Computed values

Ba2InNbO6 [P4/mmm] / DFT (r2SCAN) / calculated band gap 0.45 eV
YVCoAu [Amm2] / DFT (PBEsol) / calculated band gap 0.00 eV
PdNi3SiGe3 [Pm, monoclinic], +1.2% [100] uniaxial strain / PW91 / calculated band gap 0.00 eV
NiAg [R-3m], +1% uniaxial strain along [0001] / MS2 / calculated band gap 0.00 eV
BiIn3O6 [R3] / r2SCAN+D4 / calculated band gap 2.19 eV
ordered In2S2.5Se0.5 [C2, monoclinic] / PBE0 (remark: doubtful: the step to a band edge, which was taken from another method's bands, may not hold here) / calculated band gap 1.58 eV
dirhodium trisulfide (Rh2S3) [R-3c, rhombohedral], 1.5 GPa / vdW-DF2 / calculated band gap 0.57 eV; vs observed: Rh2S3 (orthorhombic, Pbcn) at ambient pressure: band gap 0.8 eV (thermal gap)
CdNiO2 [Fd-3m] / DFT (PBE) / calculated band gap 0.00 eV
NaAgIBr [R3m, rhombohedral] / HSE06@PBE / calculated band gap 3.05 eV
HfMoSe3Te [P3m1], +2.25% shear strain between [11-20] and [0001] / r2SCAN+rVV10 / calculated band gap 0.00 eV
WMoS2Te2 [P3m1, trigonal] / PBE+D3(BJ) / calculated band gap 0.00 eV
diniobium pentoxide (Nb2O5) [Pbam, orthorhombic], +1% [010] uniaxial strain / DFT (LDA) / calculated band gap 2.56 eV; vs observed: unstrained Nb2O5 (U3O8 type): band gap 3.3 eV
ordered W0.5Mo0.5O3, isolated sheet / DFT (r2SCAN) / calculated band gap 1.40 eV
Mg3GeZn2O6 [P3m1, trigonal], lattice parameters set to Mg3CdZn2O6 values / HSE03 / calculated band gap 1.51 eV
TaSSe [P63mc, hexagonal], 1 GPa / r2SCAN+D3(BJ) / calculated band gap 0.00 eV; vs observed: TaSSe (1T, P-3m1) at ambient pressure: band gap 0 eV (a metal, no gap)
rock-salt AgBr [Fm-3m] / DFT (PBE) / calculated band gap 0.95 eV; vs observed: band gap 2.8 eV (probably optical gap)